Q: What does DFT-PBE give for a neutral oxygen interstitial defect (O_i) in tetragonal Si (space group I4_1/amd) (32-atom simulation cell, +1% equibiaxial strain parallel to (001))?
A: The calculated largest gap near EF is 0.553 eV and the calculated energy gap between occupied and unoccupied states is 0.553 eV.
As measured, undoped Si (phase not stated) has a band gap of 1.1 eV (indirect, bulk).

Q: What does DFT-PBEsol give for tetragonal C2FTi3 (space group P-4m2)?
A: The bulk elastic modulus is 159 GPa.

Task: estimate the r²SCAN+D3(BJ) result for antimony incorporated on the selenium sublattice (Sb_Se) (next to 2 Sn and 1 Ta) in monoclinic S2Se2SnTa (space group Pm) (site fraction 1/8).
Answer: energy of substitution 1.48 eV

Q: What does DFT-PBEsol give for a (110)-oriented chalcopyrite-type CuInTe2 surface (6.5 Å thick layer) (remark: doubtful: it includes the strain energy of another functional's geometry)?
A: The surface formation energy is 0.42 J m-2.

Task: estimate the SevenNet-0 (machine-learned potential) result for monoclinic O4RuV (space group P2_1/c).
Answer: VRH shear modulus G 66.52 GPa and Hill-averaged Young's modulus 183.7 GPa

Task: estimate the PBE+D3(BJ) result for trigonal ClNZn2 (space group P3m1).
Answer: bulk elastic modulus 49 GPa

Task: estimate the r²SCAN+D3(BJ) result for a freestanding sheet of orthorhombic Bi2Se3 (1-layer slab).
Answer: ionization potential (IP) 5.80 eV

Task: estimate the DFT-PBEsol result for a neutral nickel vacancy (V_Ni) in D019 Ni3Sn (24-site supercell).
Answer: electronic DOS in a window of about ±0.4 eV centered on the Fermi energy 0.772 states/eV per atom